First-principles data

Formula, System, Method, Remark, Result
"Co(CO)3(NO)(ads) on (Al,Co)-terminated CoAl(110) with CO(ads) already present at 4.4 nm⁻²", surface cell area 0.91 nm², rev-vdW-DF2, -, shortest bond from adsorbate N to surface Al 2.39 Å; longest Co-C bond length within the adsorbate 1.89 Å; longest C-O bond length within the adsorbate 1.25 Å; Co-N bond length within the adsorbate 1.84 Å; N-O bond length within the adsorbate 1.28 Å
"pyridine adsorbed on fluorinated α-Al2O3(0001), with 5.1 terminal F and 5.1 bridging F per nm²", "coverage 0.73 per nm², intact", r2SCAN+rVV10, a bond of the surface opens, shortest bond from adsorbate N to surface Al 1.92 Å; largest change in C-N bond length on adsorption 0.013 Å; largest change in C-C bond length on adsorption -0.010 Å